* monoclinic HfO₂, W_{Hf}-Hᵢ associate, net spin 2 μB at charge +1 and 1 μB at charge 0, in a metastable form at charge +1: hybrid DFT (HSE06) transition level above valence band (+1/0) 3.44 eV, transition level below conduction band (+1/0) 2.28 eV